First-principles data

| formula | space group | case | functional | remark | (+2/+1) charge transition level above the VBM at -2% biaxial strain in the (001) plane [eV] |
|---|---|---|---|---|---|
| rhombohedral LaAlO3 | R-3c | N on O's site next to a vacancy of Al, in its lowest form at each charge | HSE06 | rough, as the host's stress is far from linear; the supercell may bias an open shell's anisotropy; it may have changed its form; not checked against measurements | 1.624 |